First-principles data

Mg2ZnAl (space group No. 47) by DFT-r2SCAN => E_f 0.0 eV atom⁻¹
cubic dipraseodymium trioxide by DFT-r2SCAN => E_f -3.5 eV atom⁻¹; vs lab value: formation enthalpy -1827.6 kJ/mol (cubic, 298 K)
CrIr4CuGa2 (space group No. 123) by DFT-r2SCAN => E_f -0.3 eV atom⁻¹
CuMgF6 (space group No. 148) by DFT-r2SCAN => E_f -2.2 eV atom⁻¹
Ca5Po4Se (space group Immm) by r2SCAN+rVV10 => E_f -1.7 eV atom⁻¹
Li2CeSe3 (space group No. 12) by DFT-r2SCAN => E_f -1.6 eV atom⁻¹
Y3Ag4SnS8 (space group No. 166) by DFT-r2SCAN => E_f -1.2 eV atom⁻¹
URu6P4 (space group No. 187) by DFT-r2SCAN => E_f -0.8 eV atom⁻¹
FeCoAl12 (space group No. 38) by DFT-r2SCAN => E_f -0.1 eV atom⁻¹
CsH2F3 (space group No. 19) by DFT-r2SCAN => E_f -2.2 eV atom⁻¹
ScCdSn (space group Cmmm) by DFT-r2SCAN => E_f -0.4 eV atom⁻¹
BaSrNiGa (space group No. 160) by r2SCAN+rVV10 => E_f -0.2 eV atom⁻¹
LiBiSeS (space group R3m) by DFT-r2SCAN => E_f -0.8 eV atom⁻¹
Na3Ce2MgS6 (space group C2/m) by DFT-r2SCAN => E_f -1.9 eV atom⁻¹
MnFeAl (space group No. 62) by DFT-r2SCAN => E_f -0.2 eV atom⁻¹
C11H12BrClN2O2 (space group No. 2) by r2SCAN+rVV10 => E_f -0.2 eV atom⁻¹
Ba2Pt5Au12 (space group No. 166) by DFT-r2SCAN => E_f -0.3 eV atom⁻¹
Ti12SnSb3 (space group Pmmm) by DFT-r2SCAN => E_f -0.4 eV atom⁻¹
BaLa5Ag6 (space group No. 65) by DFT-r2SCAN => E_f -0.2 eV atom⁻¹
ordered NbCuGe0.5Si0.5 (space group No. 99) by DFT-r2SCAN => E_f -0.4 eV atom⁻¹
MoSeS3Cl (space group No. 2) by r2SCAN+rVV10 => E_f -0.6 eV atom⁻¹
BaGdAuSe3 (space group No. 63) by r2SCAN+rVV10 => E_f -1.7 eV atom⁻¹
Th7Co3 (space group P63mc) by DFT-r2SCAN => E_f -0.1 eV atom⁻¹
Mg2ZnIn2 (space group Amm2) by DFT-r2SCAN => E_f -0.1 eV atom⁻¹